MnO₆Sr₂Te (I4/m); HSE06 (remark: not the ground state); conduction-band effective mass: 0.38 mₑ
AsCdGe₂MgP₃ (P1); LDA; conduction-band effective mass: 0.08 mₑ
Lu2SSe2 (Immm); mTASK; conduction-band effective mass: 0.42 mₑ
wolframite-type GaNbO₄; PBEsol; conduction-band effective mass: 1.05 mₑ
InKO₂ (P6₃/mmc); HSE06; conduction-band effective mass: 0.32 mₑ
BaNb2F6 (P-31m); LDA (remark: doubtful: the gap is so narrow that the bands may be inverted); conduction-band effective mass: 0.19 mₑ
BrI₂Mg₃P (Pm); LDA; conduction-band effective mass: 0.23 mₑ
LiO₄RbW (I4̄); LDA; conduction-band effective mass: 0.64 mₑ